Crystal	Symmetry	System	measured	Theory	Remark	Result
OTi2Zr2	#123	at the lattice parameters of Hf2Zr2O	-	DFT-LDA	-	calculated energy gap 0.00 eV
GaLaNPt	#129	ε_[100] = -1.2%, uniaxial	-	MN12-L	-	N(E) within ~0.2 eV of EF 0.289 states/eV per atom
CdI2-type hafnium disulfide	-	ε_[0001] = +2%, uniaxial	-	vdW-DF-C09	-	harmonic average of the effective mass of holes over crystal directions 0.696 mₑ; strain energy per atom 1.153 meV/atom; uniaxial stress (tension positive) 0.801 GPa
NiAs-type ZrTe	P63/mmc	-	-	DFT-LDA	doubtful	average vF 3.104 10⁵ m/s
Cs2F6NaRh	#225	-	-	DFT (PBEsol)	-	enthalpy of formation -2.43 eV per atom
ScPtCo2	P4/mmm	spins up-down-up-down	-	DFT-LDA	-	net magnetization 0.00 μB/atom
BaSrTa2O6	P4/mmm	-	-	MACE-MPA-0 (machine-learned potential)	-	atomic volume 13.7 Å³ per atom
InGa4P2As3	Imm2	-3% uniaxial strain along [010], other dimensions held	-	r2SCAN meta-GGA	-	harmonic average of the effective mass of holes over crystal directions 0.309 mₑ
RbYbSe2	P63/mmc	-	-	DFT (PBEsol)	-	B0 41 GPa
Fe4Rh5Zn	#123	-	-	MACE-MPA-0 (machine-learned potential)	-	arithmetic mean of the Voigt and Reuss shear moduli 65.05 GPa; Young's modulus E in the Hill approximation 175.2 GPa; c11 238.7 GPa; c12 164.6 GPa; c13 172.2 GPa; c33 220.6 GPa
C2H3P	Cmc21	at 1.5 GPa	-	r²SCAN+rVV10	-	calculated lowest direct bandgap 3.221 eV
O4TiV	#26	-	-	DFT (PBEsol)	-	enthalpy of formation -2.70 eV per atom
HgPt6Ti	#123	-	-	rMS-RPBEl	doubtful: it includes the strain energy of another functional's geometry	enthalpy of formation -0.50 eV per atom
krypton (Kr)	#225	-	Kr (solid, Fm-3m): band gap 11.62 eV (4.2 K, exciton absorption series limit)	DD-r²SCANH	-	calculated lowest direct bandgap 12.21 eV
C4H3BrN2	#14	-	-	PET-MAD-S 1.6+D3(BJ) (machine-learned potential)	-	enthalpy of formation 0.03 eV per atom
NiMgAs	F-43m	-	-	DFT (PBEsol)	without LO-TO splitting	highest phonon wavenumber at q = 0 (without LO–TO splitting) 290 1/cm